Simulation summary

Calculations on the band of the O-H stretch of OH bonded to Hf (the higher in wavenumber of 2 such; one mode per cell) at the reacting site after the step Hf-O-H* + SiMe3(NMe2) → Hf-O-SiMe3* + HNMe2 (earlier: HfCl4 binds at O-H and loses Cl as HCl, then H2O replaces the grafted group's Cl with OH, releasing HCl (three times)) on SiO2(101) (α-cristobalite, 4.9 single silanols/nm²) (slab model with a cell area of 1.6 nm²) with r²SCAN+rVV10 (remark: not checked against measurements; the product may have lower forms) yield an absolute IR intensity A per cell (E-field perpendicular to the surface) of 2.3 km/mol.